{"formula": "bare Mo(110)", "case": "surface Mo atom (bonded to 10 Mo, and to C and Al of the adsorbate; 0.1 Å above the adsorbate-free surface's top heavy atom) beside the adsorbed product of the step AlMe2* → AlMe* + Me* (earlier: AlMe3 monomer dissociates at its bond to Me), coverage 0.89 per nm²", "xc": "r2SCAN+rVV10", "remark": "the product may have lower forms", "shortest bond length Mo-Mo [Å]": 2.70, "longest bond length Mo-Mo [Å]": 3.17, "bond length Mo-C (to the adsorbate) [Å]": 2.32, "bond length Mo-Al (to the adsorbate) [Å]": 3.08}